Compound; System; Theory; Local moment μ_W (within atomic spheres, t = 161.42 fs) [μ_B]; Local moment μ_W (within atomic spheres, t = 210.32 fs) [μ_B]; Local moment μ_W (within atomic spheres, t = 271.33 fs) [μ_B]
initially clean W(110) surface with H at a coverage of 4.7 × 10¹⁴ cm⁻²; recoil ejection of W from the surface, θ = 0° kick along the outward normal to W, 11.54 eV, anchored by 10 W-W and 2 W-H bonds, 1.11 Å below the highest atom, 0.85 nm² cell, 0 K, single trajectory; r2SCAN molecular dynamics; 4.35; 4.48; 4.53